DFT results

Q: What does HSE06 give for NaLiV2Se3S (C2/m) (+1.5% (001) biaxial strain)?
A: The distance from vanadium to the furthest atom in its first coordination sphere is 2.499 Å and the out-of-plane strain ε_⊥ for the (001) orientation is -0.688 %.

Q: What does PBEsol give for VPd3 (Fmmm) (+2% (001) biaxial strain)?
A: The distance from vanadium to the furthest atom in its first coordination sphere is 2.753 Å and the out-of-plane strain ε_⊥ for the (001) orientation is -2.263 %.

Task: estimate the PBEsol result for V4Pd4AgAu3 (C2) (+1% (001) biaxial strain) (remark: doubtful).
Answer: distance from vanadium to the furthest atom in its first coordination sphere 2.837 Å and out-of-plane strain ε_⊥ for the (001) orientation -0.969 %

Q: What does r2SCAN give for V2NiRh (Cmcm) (uniaxially strained by +3% along [100])?
A: The distance from vanadium to the furthest atom in its first coordination sphere is 2.652 Å and the mean lateral strain ε_lat is -1.227 %.

Task: estimate the HSE06 result for HfVO4 (C2/m) (+1.6% (001) biaxial strain).
Answer: distance from vanadium to the furthest atom in its first coordination sphere 1.661 Å and out-of-plane strain ε_⊥ for the (001) orientation -0.908 %

Q: What does r2SCAN give for YScTi2V2Ir4 (C222)?
A: The distance from vanadium to the furthest atom in its first coordination sphere is 2.479 Å.

Task: estimate the PBEsol result for VAu2 (Cmcm) (-0.5% (001) biaxial strain).
Answer: distance from vanadium to the furthest atom in its first coordination sphere 2.821 Å and out-of-plane strain ε_⊥ for the (001) orientation 0.183 %

Task: estimate the r2SCAN+D3(BJ) result for WV2MoSe8 (Cm) (-0.8% (100) biaxial strain).
Answer: distance from vanadium to the furthest atom in its first coordination sphere 2.489 Å and out-of-plane strain ε_⊥ for the (100) orientation 0.480 %

Task: estimate the r2SCAN result for VPd5 (Cmmm) (-2.4% (100) biaxial strain).
Answer: distance from vanadium to the furthest atom in its first coordination sphere 2.763 Å and out-of-plane strain ε_⊥ for the (100) orientation 3.161 %

Q: What does r2SCAN+D3(BJ) give for 1T''-VTe2 (C2/m) (-1% (010) biaxial strain)?
A: The distance from vanadium to the furthest atom in its first coordination sphere is 2.768 Å and the out-of-plane strain ε_⊥ for the (010) orientation is 0.472 %.

Task: estimate the r2SCAN result for NiVO4 (C2/m) (uniaxially strained by -1.5% along [010]).
Answer: distance from vanadium to the furthest atom in its first coordination sphere 1.689 Å and mean lateral strain ε_lat 0.820 %

Task: estimate the r2SCAN result for Magnéli phase V8O15 (uniaxially strained by +2.25% along [010]).
Answer: distance from vanadium to the furthest atom in its first coordination sphere 2.147 Å and mean lateral strain ε_lat -0.527 %